Computed values

gas-phase dissociation Ta(NtBu)(NMe2)3 → Ta(NtBu)(NMe2)2 + NMe2 | B2GP-PLYP-D3(BJ)//ωB97X-D3(BJ) (remark: not checked against measurements) | dissociation energy at 0 K 4.12 eV
AlCl/Mo(110), 1.12 nm² cell | rev-vdW-DF2 (remark: not checked against measurements) | adsorption energy per adsorbate averaged over the adlayer, 0.9 per square nanometre, negative if bound -2.71 eV | adsorption energy per adsorbate averaged over the adlayer, 7.1 per square nanometre, negative if bound -2.99 eV | adsorption energy per adsorbate averaged over the adlayer, 8.9 per square nanometre, negative if bound -2.99 eV | adsorption energy per adsorbate averaged over the adlayer, 10.7 per square nanometre, negative if bound -2.88 eV | adsorption energy per adsorbate averaged over the adlayer, 11.6 per square nanometre, negative if bound -2.61 eV | adsorption energy per adsorbate averaged over the adlayer, 12.5 per square nanometre, negative if bound -2.41 eV
gaseous Ta(CH2Ph)Cl4, name: (benzyl)tetrachlorotantalum | ωB97X-D3(BJ) | vibrational zero-point energy 3.416 eV
monoclinic hafnium oxide, N_O, on the 4e site with 3 Hf + 1 O neighbours at a mean 2.19 Å | r2SCAN with HSE06 band edges (remark: a further charge may be stable; this method missed its lab check) | lowest charge state that is stable -1 e
NO on NH-terminated TiN(111), with 1 ML NH in the next-layer N sites, coverage 1.08 per nm², intact | vdW-DF2 (remark: an idealized termination; a bond of the surface opens) | shortest N_ads–Ti_surf bond distance 1.95 angstrom
amorphous In-Ga-Zn oxide (In:Ga:Zn = 3:2:1), Ga atom (bonded to 4 O; 3.84 Å from the defect) at an O vacancy (charge +2; the missing O was bonded to 4 In; nearest metals In at 2.4 Å, In at 2.6 Å, In at 2.6 Å, In at 2.7 Å and Ga at 3.8 Å) | HSE06 on r2SCAN geometries (remark: such values missed their lab check; a learned potential made the glass) | ⁷¹Ga C_Q -14.2 MHz
vacuum-separated Hf₀.₅Zr₀.₅O₂ (111) slab containing 5 cation planes and constructed from the non-centrosymmetric orthorhombic structure (space group Pca2_1), polar axis c, Hf and Zr in alternate planes, with 2 × (F⁻ added on the positive face and O replaced by F on the negative face) per 45 Å² cell | r2SCAN+rVV10 (remark: not checked against measurements) | ΔE_bulk of the parent phase relative to the m-phase (P21/c) 38.7 meV per cation
three-coordinated Si defect (2 × Si, 1 × O neighbors) near the interface of Si(001) with a SiO₂/HfO₂ stack, SiO₂ next to the Si, 0.5 Å into the Si from interface 4, the lower (001) face of Si against SiO2, total charge 0, reaction: Si• + H2O → Si-OH + H | r2SCAN + harmonic transition-state theory (remark: one path at one site in one model; the released atom ends up bonded, not free; only H's modes are counted; no tunnelling; not checked against measurements) | hydrogen-to-deuterium isotope effect on the forward reaction rate at 125 °C 6.9 | hydrogen-to-deuterium isotope effect on the forward reaction rate at 400 °C 3.2 | reverse-rate isotope ratio, H over D, at T = 125 °C 3.0 | reverse-rate isotope ratio, H over D, at T = 400 °C 2.0
model SiOCH: methylated a-SiO₂, 2.8 Si-CH₃ nm⁻², 1.4 OH nm⁻², methanethiol adsorbed, 1.45 nm² cell | r2SCAN+rVV10 (remark: one patch of a glass that a learned potential made; the slab may have a lower form) | change in surface dipole moment per simulation cell upon adsorption (positive when its positive end faces outward) 0.02 e Å | zero-point vibrational energy correction to E_ads 0.04 eV | harmonic adsorption entropy at 250 °C and 1 bar -139 J/(mol K)
gaseous LaFCl2, name: dichlorofluorolanthanum | ωB97X-D3(BJ) | Hirshfeld charge of the lanthanum atom 1.06 e | Hirshfeld charge of the fluorine atom -0.38 e | partial charge per Cl atom (Hirshfeld) -0.34 e
bixbyite indium oxide, P_In, charge +2, C2 symmetry, local vibrational mode: the highest of 4 | r²SCAN | kinetic energy distribution (KED) fraction for the P atom in the defect 0.49 | fraction of the mode's kinetic energy on an O atom 1.56 Å from the defect's P (larger fraction of 2 such atoms) 0.24 | mode kinetic energy fraction on O at 1.56 Å from the defect P atom (lower value of 2 such neighbors) 0.24 | displacement angle θ relative to ⟨110⟩ (defect P) 5 deg
supported cluster of 6 copper atoms on bare β-Mo₂N(001), lowest flat-lying form | GGA-PBEsol (remark: the flat form isn't level) | minimum Cu–Cu distance within the cluster 2.36 angstrom | min. distance to a surface nitrogen atom 2.01 angstrom | Bader charge transfer from the cluster to the support (positive when the cluster loses electrons) -1.08 e | cluster net spin magnetic moment from Hirshfeld analysis 0.0 Bohr magnetons | cluster/support interaction energy with the isolated cluster kept at its adsorbed geometry (positive for attraction) 13.35 eV